Simulation summary

Calculations on PbSnSeS (Cm) with vdW-DF3-opt2 yield a barrier to sliding of 2.24 meV/Å².
With r²SCAN+rVV10, we obtain for In1 Li1 S6 Zr2(101) surface (I4$_1$/amd, #141) (remark: may be polar) a surface energy of 0.8 J/m2.
With the study of a defect in HSE06 (with r²SCAN's lattice and size correction), we obtain for an O vacancy defect (VO) in neodymium(III) oxide (Nd$_2$O$_3$) (R$\bar{3}$c, #167) (remark: 4f levels left out) a defect's donor level by HSE06, below the conduction-band bottom of 1.19 eV, a defect's acceptor level by HSE06, above the valence-band top of 4.96 eV and a distance of the anion vacancy's deepest level from a band edge, by HSE06 of 2.24 eV.
Calculations on Br1 C7 Ga4 Sc2 Zr10 (R3m, #160) with r²SCAN (remark: the magnetic order is undecided) yield a magnetic moment of 0.0 μB/atom.